Task: estimate the GGA-PBEsol result for B2NP in Cm.
Answer: bulk modulus 229 GPa